Simulation summary

gallium mononitride (GaN), sodium on the gallium site, charge +1, spin 3/2, about C3v symmetry, nucleus: Ga with 4 N at 1.94 to 1.95 Å, 3.45 Å from the atom with the most spin, mean of 3 alike by r2SCAN on HSE06 geometries (remark: the isotropic part lacks core polarization; in a test radical the isotropic part was over 25% off the all-electron value) -> isotropic hyperfine parameter a(⁶⁹Ga) -5.15 MHz, b(⁶⁹Ga) (axial hf term, A∥ = a + 2b) 0.23 MHz